DFT results

Crystal, Symmetry, Method, Volume after relaxation with a machine-learning potential only [A^3/atom], "Formation energy (MLIP relaxation, no DFT) [eV per atom]", Energy above the hull after geometry optimization with a machine-learning force field alone [meV/atom]
WRe2O6, "P21/c, No. 14", "the learned potential PET-MAD, at its own relaxed structure and not DFT's", 10.62, -1.735, 110
RbNa3Pt2C4, "P21/m, No. 11", "a learned potential, which relaxed it where DFT didn't", 19.73, -0.032, 63
CsBiO3, "Pm-3m, No. 221", "the learned potential PET-MAD, at its own relaxed structure and not DFT's", 16.40, -1.054, 184
W4BP, "P4/nbm, No. 125", "a learned potential, which relaxed it where DFT didn't", 13.08, -0.151, 115
Ti5WAlSb, "Pmm2, No. 25", "a learned potential, which relaxed it where DFT didn't", 16.78, -0.234, 119
ScMn6Ga4Sn2, "P6/mmm, No. 191", "a learned potential, which relaxed it where DFT didn't", 15.69, -0.247, 7
RePt3, "R-3m, No. 166", "the learned potential PET-MAD, at its own relaxed structure and not DFT's", 15.12, -0.034, 62
Pd3Tl2Pb4, "P6/mmm, No. 191", "a learned potential, which relaxed it where DFT didn't", 24.11, -0.146, 82
AcHfTaO6, "P312, No. 149", "the learned potential PET-MAD, at its own relaxed structure and not DFT's", 14.73, -3.574, 24
Gd2LuAlS6, "P21/c, No. 14", "the learned potential PET-OMATPES, at its own relaxed structure and not DFT's", 21.12, -2.058, 23
Sc4Mg3Zr2Cd3, "P-62m, No. 189", "the learned potential PET-MAD, at its own relaxed structure and not DFT's", 22.92, 0.002, 185
KPd2In3, "P6/mmm, No. 191", "the learned potential PET-MAD, at its own relaxed structure and not DFT's", 24.25, -0.398, 79
Cs5AuSn4, "I-4, No. 82", "a learned potential, which relaxed it where DFT didn't", 46.43, -0.301, 47
Zr3SeO9, P-3, "a learned potential, which relaxed it where DFT didn't", 14.19, -2.815, 34
YBeC4, "I41/amd, No. 141", "the learned potential PET-MAD, at its own relaxed structure and not DFT's", 11.07, -0.052, 226
CrNbF7, "I4mm, No. 107", "the learned potential PET-OMATPES, at its own relaxed structure and not DFT's", 13.25, -3.020, 103
RbPd4Sb2, "I4/mmm, No. 139", "the learned potential PET-MAD, at its own relaxed structure and not DFT's", 26.86, -0.152, 329
Co4B3P, "P21/m, No. 11", "a learned potential, which relaxed it where DFT didn't", 8.60, -0.352, 66
KLiMnO3, "P-1, No. 2", "the learned potential PET-OMATPES, at its own relaxed structure and not DFT's", 12.75, -2.031, 79
Lu3Cr2F15, R-3m, "the learned potential PET-OMATPES, at its own relaxed structure and not DFT's", 16.48, -3.928, 44
Sr4MnO5, "P-3m1, No. 164", "a learned potential, which relaxed it where DFT didn't", 16.55, -2.736, 119
MgThF6, "Fm-3m, No. 225", "the learned potential PET-MAD, at its own relaxed structure and not DFT's", 18.79, -4.168, 75
Tl2HgO2, "P-3m1, No. 164", "the learned potential PET-MAD, at its own relaxed structure and not DFT's", 24.15, -0.599, 22
Mg5Ni2Fe5O7, P4/mmm, "a learned potential, which relaxed it where DFT didn't", 9.91, -1.902, 72
SrCaHfO4, "P-421m, No. 113", "a learned potential, which relaxed it where DFT didn't", 14.48, -3.542, 80
Rb2Co3S2O10, "P-3m1, No. 164", "the learned potential PET-OMATPES, at its own relaxed structure and not DFT's", 20.41, -1.472, 158
LiBeN, Pnma, "the learned potential PET-MAD, at its own relaxed structure and not DFT's", 6.61, -0.910, 93
Cs4Pb3P4S15, "P1, No. 1", "a learned potential, which relaxed it where DFT didn't", 27.92, -0.764, 46
MnCrO5, "C2/c, No. 15", "a learned potential, which relaxed it where DFT didn't", 11.87, -1.524, 125
TaNF, Pmmn, "the learned potential PET-MAD, at its own relaxed structure and not DFT's", 13.12, -2.033, 139
Mn2NiGe2, "P21/m, No. 11", "a learned potential, which relaxed it where DFT didn't", 13.86, -0.174, 82
ZrCl2 (zirconium dichloride), "C2/m, No. 12", "a learned potential, which relaxed it where DFT didn't", 21.68, -1.803, 125